| Formula | System | Functional | Remark | Result |
|---|---|---|---|---|
| wurtzite AlN doped with In (8.33% of all cation sites), with the dopants filling adjacent c-planes in sequence | stress-free, Al44In4N48 cell | HSE06 on r2SCAN+rVV10 geometries | this method missed its lab check | calculated Eg (counting any defect levels) 4.5 eV |
| polar orthorhombic (space group No. 29) Hf0.5Zr0.5O2 co-substituted with La (6.25% of cation sites) and Si (3.12% of cation sites) plus compensating O-site vacancies (1.56% of O sites) | stress-free, one quasi-random Zr15Hf14La2SiO63 cell, lowest unconstrained path found for polarization reversal in 32 formula units | HSE06 on r2SCAN+rVV10 geometries | - | calculated Eg (at the transition state) 5.4 eV |
| vacancy-compensated antipolar Pbca-ZrO2 (12.5 cation% Al, 6.25 cation% Ti, 3.12% of O sites vacant) | stress-free, one quasi-random Zr26Al4Ti2O62 cell | HSE06 on r2SCAN+rVV10 geometries | not checked against measurements | calculated Eg (counting any defect levels) 4.5 eV |
| magnesium-doped Hf0.5Zr0.5O2 in the polar Pca2_1 phase, Mg on 9.38% of cation sites with compensating V_O on 4.69% of O sites | stress-free, one quasi-random Zr15Hf14Mg3O61 cell | HSE06 on r2SCAN+rVV10 geometries | not checked against measurements | calculated Eg (counting any defect levels) 5.2 eV |
| ZB Al0.67Sc0.33N containing 8.33% boron (cation basis) | stress-free, one quasi-random Al28Sc16B4N48 cell | HSE06 on r2SCAN+rVV10 geometries | this method missed its lab check | calculated Eg (counting any defect levels) 2.9 eV |
| monoclinic (P21/c) ZrO2 with Ga on 6.25% of the cation sites and compensating vacancies on 1.56% of the O sites | clamped to the polar phase's (001) plane at +1% biaxial strain, in its own lowest orientation, one quasi-random Zr30Ga2O63 cell | HSE06 on r2SCAN+rVV10 geometries | not checked against measurements | calculated Eg (counting any defect levels) 5.2 eV |
| cubic zinc-blende AlN with 12.5% of the cations substituted by Zn and 12.5% by Hf | stress-free, one quasi-random Al36Zn6Hf6N48 cell | LDA | the same calculation in HSE06 missed its lab check | calculated Eg (counting any defect levels) 2.0 eV |
| rock salt AlN with Hf on 6.25% of the cation sites and compensating vacancies on 2.08% of the cation sites | stress-free, one quasi-random Al44Hf3N48 cell | PBEsol | the same calculation in HSE06 missed its lab check | calculated Eg (counting any defect levels) 2.4 eV |
| 180° domain wall on (010) in polar orthorhombic (Pca21) ZrO2 | with the tetragonal pattern kept and the polar layers shifted by half a cell, strained across the polar axis by +1.5% along a and 0% along b | HSE06 on r2SCAN+rVV10 geometries | not checked against measurements | calculated Eg (of a single domain, on the supercell's k-mesh) 5.5 eV; calculated Eg (with the walls, on the supercell's k-mesh) 5.5 eV; VBM energy measured from the VBM of a single domain 0.04 eV; ΔEc relative to a single domain 0.02 eV |
| wurtzite GaN alloyed with Yb at 16.7% of the cation sites | stress-free, one quasi-random Ga40Yb8N48 cell | HSE06 on r2SCAN+rVV10 geometries | this method missed its lab check; 4f levels left out | calculated Eg (counting any defect levels) 3.2 eV |
| 5-layer stack of MoS2 in AbA CaC BcB CbC BaB stacking | sites lettered from the bottom, anions in capitals | HSE06 on r2SCAN+rVV10 geometries | not checked against measurements | calculated Eg 1.5 eV |
| polar orthorhombic (Pca21) HfO2 with Mg on 3.12% of the cation sites and compensating vacancies on 1.56% of the O sites | (111) film at -1% biaxial strain, one quasi-random Hf31MgO63 cell | r2SCAN+rVV10 | not checked against measurements | calculated Eg (counting any defect levels) 4.2 eV |
| wurtzite AlN with Ca on 12.5% of the cation sites and Hf on 12.5% of the cation sites | stress-free, one quasi-random Al36Ca6Hf6N48 cell | HSE06 | this method missed its lab check | calculated Eg (counting any defect levels) 3.0 eV |
| zinc blende AlN with Y on 16.7% of the cation sites | stress-free, one quasi-random Al40Y8N48 cell | PBEsol | the same calculation in HSE06 missed its lab check | calculated Eg (counting any defect levels) 2.8 eV |
| neodymium-doped Hf0.5Zr0.5O2 in the polar Pca2_1 phase, Nd on 12.5% of cation sites with compensating V_O on 3.12% of O sites | stress-free, one quasi-random Hf14Zr14Nd4O62 cell | HSE06 on r2SCAN+rVV10 geometries | not checked against measurements; 4f levels left out | calculated Eg (counting any defect levels) 5.2 eV |
| layered hexagonal polymorph of ZnO with its layers kept planar | clamped to the wurtzite phase's (0001) plane at -3% biaxial strain | HSE06 on r2SCAN+rVV10 geometries | this method missed its lab check | calculated Eg 2.9 eV |
| ZrO2, tetragonal, S.G. P42/nmc, 6.25% of cation sites occupied by Ti | clamped to the polar phase's (111) plane at +1% biaxial strain, in its own lowest orientation, one quasi-random Zr30Ti2O64 cell | r2SCAN+rVV10 | not checked against measurements | calculated Eg (counting any defect levels) 3.8 eV |
| AlN in the NaCl (B1) structure containing 16.7% calcium and 8.33% vanadium on the metal sites | stress-free, one quasi-random Al36Ca8V4N48 cell | HSE06 on r2SCAN+rVV10 geometries | this method missed its lab check | calculated Eg (counting any defect levels) 1.9 eV |
| indium-doped Hf0.5Zr0.5O2 in the polar Pca2_1 phase, In on 12.5% of cation sites with compensating V_O on 3.12% of O sites | stress-free, one quasi-random Hf14Zr14In4O62 cell | HSE06 on r2SCAN+rVV10 geometries | not checked against measurements | calculated Eg (counting any defect levels) 4.8 eV |
| stack of α-In2Se3-type Ga2Se3 (fourfold side down), α-In2Se3-type Ga2Se3 (fourfold side up) and α-In2Se3-type Ga2Se3 (fourfold side down) (bottom to top) in AbBcA BcAaB AbBcA stacking | sites lettered from the bottom, anions in capitals | LDA | not checked against measurements | calculated Eg 0.7 eV |
| Ca:ZrO2 in the antipolar Pbca phase, 3.12 cation% Ca, with compensating V_O on 1.56% of O sites | clamped to the polar phase's (001) plane at +3% biaxial strain, in its own lowest orientation, one quasi-random Zr31CaO63 cell | LDA | not checked against measurements | calculated Eg (counting any defect levels) 3.6 eV |
| zinc blende Al0.75Sc0.25N with Mg on 12.5% of the cation sites and compensating vacancies on 4.17% of the N sites | stress-free, one quasi-random Al30Sc12Mg6N46 cell | PBEsol | the same calculation in HSE06 missed its lab check | calculated Eg (counting any defect levels) 1.1 eV |
| polar orthorhombic (Pca21) ZrO2 with Be on 3.12% of the cation sites and compensating vacancies on 1.56% of the O sites | (111) film at 0% biaxial strain, one quasi-random Zr31BeO63 cell | r2SCAN | not checked against measurements | calculated Eg (counting any defect levels) 4.1 eV |
| zb-Al0.75Sc0.25N supercell whose cation sublattice is 8.33% hafnium and whose anion sublattice is 8.33% carbon | stress-free, one quasi-random Al32Sc12Hf4C4N44 cell | r2SCAN | the same calculation in HSE06 missed its lab check | calculated Eg (counting any defect levels) 2.2 eV |